Computed values

compound  case  theory  remark  C_Q(¹⁷O) [MHz]
non-crystalline InGaZnO$_4$  O atom (bonded to 1 In, 2 Ga and 1 Zn; 3.33 Å from the defect) at an O vacancy holding one H (charge -1; as H on metal; the missing O was bonded to 3 In and 1 Ga; nearest metals In at 1.6 Å, In at 1.8 Å, In at 2.2 Å, Zn at 3.5 Å and Ga at 3.6 Å)  LAK on r2SCAN geometries  such values missed their lab check; a learned potential made the glass; metals trap two of the electrons, and in HSE06 such forms are almost never as stable as charge +1  3.32